DFT results

[r2SCAN meta-GGA] Sr4Hg3Ga (space group Pmm2): crystal density = 6.483 g/cm3, mean nearest-neighbour distance = 3.210 Å, unit-cell edge length a = 4.343 Å, b-axis length = 4.947 Å, unit-cell edge length c = 12.18 Å, average distance from the Hg site to its 2 nearest neighbors = 3.065 Å
[r2SCAN meta-GGA] Mo4GaPbC2 (space group P-6m2): crystal density = 9.891 g/cm3, mean nearest-neighbour distance = 2.312 Å, unit-cell edge length a = 3.171 Å, unit-cell edge length c = 13.20 Å, average distance from the Pb site to its 6 nearest neighbors = 3.034 Å